Calculated properties

When gaseous AlCpCl2 (name: dichloro(cyclopentadienyl)aluminium) is calculated with binary-encounter-Bethe (BEB) theory on G0W0 levels//ωB97X-D3(BJ) (remark: not checked against measurements), the total EI cross section (70 eV) is 21.0 Å², the total EI cross section (100 eV) is 20.1 Å², the total EI cross section (200 eV) is 15.5 Å², the total EI cross section (500 eV) is 8.92 Å² and the total EI cross section (1000 eV) is 5.36 Å².
We ran rev-vdW-DF2 on the elementary step cyclo[C(CH$_{2}$CH$_{3}$)(O)CHCHCHCH]* + O* -> cyclo[C(CH$_{2}$CH$_{3}$)(O)CHCCHCH]* + OH* on the Ir(100) surface (remark: the barrier may be too low, as DFT didn't follow the whole path) and found that its C-H bond length in the transition state (breaking bond) is 1.63 angstrom, its length of the forming H-O bond in the transition state is 1.06 angstrom, its imaginary frequency of the transition state (magnitude, rigid slab) is 154 cm⁻¹, its net charge on the adsorbate at the saddle point (Bader partitioning) is -1.12 e and its ΔZPE‡ (forward) is -0.12 eV.
We ran r2SCAN-D4//ωB97X-D3(BJ) on the gas-phase dissociative ionization e⁻ + Hf(NHMe)(NMe2)3 → Hf(NHMe)(NMe2)2⁺ + NMe2 + 2 e⁻ (remark: not checked against measurements) and found that its 0 K thermochemical threshold energy is 9.14 eV.
When an O atom (bonded to 4 Zn at 1.90 to 2.03 Å) in amorphous Ga-Zn oxide (Ga:Zn = 1:2) (defect-free, quenched sample 4) is calculated with r2SCAN with semicore states (remark: such values missed their lab check; a learned potential made the glass; the sign means little, as η is near 1), the electric quadrupole coupling constant C_Q of the O-17 nucleus is -2.19 MHz.
When SiMe2(NMe2)2 adsorbed on bare GaAs(110) (coverage 0.74 per nm², intact) is calculated with RPBE-D3//r2SCAN+rVV10 (remark: the same calculation in r2SCAN+rVV10 missed its lab check), the adsorption energy (negative if bound) is -0.82 eV.
We ran HISS on S on O's site next to Zr on Si's site in α-quartz SiO2 [P3221] (net spin 1 μB at charge +1 and 0 μB at charge 0) (remark: it has rearranged away from the named sites) and found that its configuration-coordinate difference ΔQ between the q = +1 and q = 0 equilibrium geometries is 9.42 amu^½ Å and its maximum atomic displacement between charge states +1 and 0 is 0.81 angstrom.
We ran r2SCAN+rVV10 on InMe3 adsorbed on bare 4H-SiC(11-20) (associative (non-dissociative) adsorption at 0.93 nm⁻²) (remark: this method missed its lab check; partly dissociated, with a bond stretched by over 18%; at best metastable, as a reacted form is lower in r2SCAN+rVV10) and found that its adsorption energy (negative if bound) is -3.07 eV.
We ran HSE06 on Mo$_\text{Cd}$ in Mg$_{3}$CdTe$_{4}$ [P$\bar{4}$3m, No. 215] (ordered compound, μ$_{i}$ set to the pure elements) (remark: a hybrid suits this metal reservoir poorly; not checked against measurements) and found that its ΔH$_{f}$ (E$_{F}$ = E$_{VBM}$ + E$_{g}$/2) is 2.99 eV, its most stable charge state with the Fermi level at midgap is 0.00 e, its formation energy (charge +2, Fermi level at VBM) is 1.39 eV, its formation energy (charge +1, Fermi level at VBM) is 1.86 eV, its formation energy (charge 0, Fermi level at VBM) is 2.99 eV and its formation energy (charge -1, Fermi level at VBM) is 5.11 eV.
We ran transition-state theory on r2SCAN+rVV10 on the reaction N-H* + SiMe(OMe)3 → N-SiMe(OMe)2* + MeOH (first ligand exchange) on β-Si3N4(0001) with 6.0 NH2 and 6.0 NH per nm² (1.50 nm² cell) (remark: this method missed its lab check on barriers; a higher saddle may lie on the way) and found that its lg(k/s⁻¹) for passage over the barrier from the adsorbed state at 100 °C is -2.1, its lg(k/s⁻¹) for passage over the barrier from the adsorbed state at 200 °C is 0.8, its lg(k/s⁻¹) for passage over the barrier from the adsorbed state at 300 °C is 2.6 and its lg(k/s⁻¹) for passage over the barrier from the adsorbed state at 400 °C is 4.0.
When the Ga$_\text{Al}$-Mg$_\text{Al}$ complex in aluminium nitride (charge 0, spin 1/2, about Cs symmetry, nucleus: Mg with 4 N at 1.99 to 2.24 Å, part of the defect, 2.24 Å from the atom with the most spin) is calculated with PBEsol on HSE06 geometries (remark: the isotropic part lacks core polarization), the A$_{iso}$(²⁵Mg) is 3.63 MHz and the axial component b of the ²⁵Mg hyperfine tensor (A$_{∥}$ = A$_{iso}$ + 2b) is -1.10 MHz.
We ran RPBE ΔSCF on r2SCAN+rVV10 geometries on a C atom (in CH3; bonded to 3 H, and to 2 Mo of the surface) of reacted Hf(MeCp)2Me(OMe) (split into C13H17HfO (on Mo and O) and CH3 (on Mo)) on 0.5 ML O(3-fold hollow)/Mo(110)-(2×1) (adsorbate coverage of 0.55 per nm²) (remark: not checked against measurements; other products may be lower) and found that its core-level C 1s binding-energy shift (relative to C bonded to 3 H and Hf in gaseous Hf(MeCp)2Me(OMe), after adding the adsorbate-free surface's work function) is 0.30 eV.
We ran PW6B95-D3(BJ)//ωB97X-D3(BJ) on the reactant complex of the gas-phase protolysis TaH3Cp2 + HCl → TaH3CpCl + CpH (singlet state) (remark: not checked against measurements) and found that its relative enthalpy at 298 K (vs. separated reactants) is -30.3 kJ/mol.
We ran r2SCAN on Mg in solid solution in niobium disilicide [P6$_{2}$22, No. 180] (element-rich limits at μ$_{i}$ = μ$_{i}$(pure element) or where a vacancy formation energy reaches zero, other compounds neglected) (remark: this method missed its lab check) and found that its Q (V_Si mechanism, equilibrium, Nb-rich, from the most stable site) is 2.45 eV and its equilibrium E$_{a}$ for Si-vacancy-assisted diffusion from the ground-state site, Si-rich is 3.25 eV.
When the P$_\text{Ge}$-V$_\text{Ge}$ complex in germanium (at the measured lattice, charge 0, spin 1/2, about Cs symmetry, nucleus: Ge with 4 Ge at 2.44 to 2.47 Å, 4.18 Å from the atom with the most spin, mean of 2 alike) is calculated with r2SCAN on HSE06 geometries (remark: probably depends on the cell's size; sensitive to the k-mesh), the net spin within the atom's Voronoi cell is 0.037 electrons.
When the dissociation of adsorbed N$_{2}$H$_{4}$ into 2 adsorbed NH$_{2}$ on Rh(211) at a Cp precoverage of 1.7 nm⁻² (surface cell area 1.78 nm²) is calculated with optB88-vdW//rev-vdW-DF2 (remark: the same calculation in rev-vdW-DF2 missed its lab check on clean surfaces' barriers; the search may have missed a lower arrangement of the layer), the forward activation barrier from the adsorbed reactant is 0.30 eV and the activation energy of the reverse reaction from the separately adsorbed products is 2.57 eV.
When an O atom (bonded to 2 In and 2 Zn; 3.69 Å from the defect) at interstitial H (charge +1; as a hydroxyl; nearest metals Zn at 2.4 Å, Zn at 2.5 Å, In at 2.6 Å, In at 2.7 Å and In at 2.7 Å) in amorphous In-Zn-O with In:Zn = 1:3 is calculated with LAK on r2SCAN geometries (remark: such values missed their lab check; a learned potential made the glass), the electric quadrupole coupling constant C_Q of the O-17 nucleus is 2.79 MHz.